{"compound": "Zn3Sb2O6", "space_group": "P21/c, monoclinic", "method": "optB86b-vdW", "hole mass (harmonic mean over directions) [m_e]": 3.045}
{"compound": "ordered Li2S0.5Se0.5", "space_group": "P4/mmm, tetragonal", "method": "GGA-PBEsol", "hole mass (harmonic mean over directions) [m_e]": 0.666, "shear modulus (Hill average) [GPa]": 29.40, "Young's modulus (Hill average) [GPa]": 70.42, "elastic constant C11 [GPa]": 78.68, "elastic constant C12 [GPa]": 17.24}